* Mo3Si thermal ALD with alternating MoO2Cl2 and SiH3Cl pulses, MoO2Cl2 first, on Si-terminated Mo3Si(110), doses: 10 Pa for 2 s then 100 Pa for 10 s, with 5 s purges: a mean-field microkinetic model on rev-vdW-DF2 (worse than guessing on published processes) (remark: this model missed its lab check; some by-products' volatility is assumed; saturation is unsure, as dense layers rebuild the surface; no growth of Mo3Si, with solid SiO2 favoured; that may be false, as this functional puts deposition too far uphill; not yet steady) net Mo growth per cycle (100 °C) 0.00 atoms/nm², net Si growth per cycle (100 °C) 0.0092 atoms/nm²
* sinoite (Si2N2O), F_O-V_Si, charge -1, spin 1, about C1 symmetry, nucleus: Si with 1 O at 1.62 Å and 3 N at 1.68 to 1.74 Å, 1.68 Å from the atom with the most spin: hybrid DFT (HSE06) (remark: the isotropic part lacks core polarization) isotropic ²⁹Si hyperfine coupling a 15.5 MHz, axial ²⁹Si hyperfine coupling b (A∥ = a + 2b) -1.35 MHz
* freestanding ZrO2 membrane with (-101) faces and 8 cation layers, derived from the monoclinic P21/c polymorph, 1 O adsorbed as peroxide per 35 Å² cell on each surface: r²SCAN+rVV10 (remark: not checked against measurements) mean bond length of O bound to 3 cations (at the face with the lower vacuum level) 2.12 Å, mean Bader charge of O bound to 3 cations (at the face with the lower vacuum level) -1.30 e, mean bond length of peroxide O bound to 2 cations (at the face with the lower vacuum level) 2.21 Å, mean Bader charge of peroxide O bound to 2 cations (at the face with the lower vacuum level) -0.68 e
* polar orthorhombic (Pca21) HfO2 with Cd on 6.25% of the cation sites and compensating vacancies on 3.12% of the O sites, stress-free, one quasi-random Hf30Cd2O62 cell, uniform polarization reversal with oxygen crossing the cation planes, through Pbcm: r²SCAN+rVV10 (remark: this method missed its lab check; real films switch at far lower fields) intrinsic coercive field from the path's steepest slope (forward) 18.7 MV/cm, intrinsic coercive field from the path's steepest slope (backward) 18.7 MV/cm
* GaP, Sb_Ga: hybrid DFT (HSE06) emission width at 300 K (electron capture at charge +2) 0.33 eV
* surface reaction CHCO_ads → CH_ads + CO_ads over Co(0001): rev-vdW-DF2 (remark: not checked against measurements) reaction energy (each species adsorbed separately) -0.47 eV
* the reaction Ir(CH2CHCH2)3* → Ir(CH2CHCH2)2(CH2CHCH)* + H* on Al/Ir-terminated IrAl(110) precovered with 2.8 CH2CHCH2 per nm², 1.79 nm² cell: optB88-vdW//rev-vdW-DF2 (remark: the same calculation in rev-vdW-DF2 missed its lab check on clean surfaces' barriers; the clean surface was searched harder than the layer; it binds differently on the clean surface) energy of the transition state less that on the clean surface, both relative to the gas 0.24 eV
* the reaction CH2CCC* → CH2C* + C2* on Ni/Si-terminated NiSi(111): harmonic transition-state theory on rev-vdW-DF2 (remark: this method missed its lab check on barriers; the surface itself rearranges; the barrier may be far too high, as the path may not begin at the reactant's lowest pose) log10 of the forward rate constant in s⁻¹ (200 °C) -6.9, log10 of the forward rate constant in s⁻¹ (300 °C) -3.2, log10 of the forward rate constant in s⁻¹ (400 °C) -0.6, log10 of the backward rate constant in s⁻¹ (300 °C, per site at unit coverages) 1.0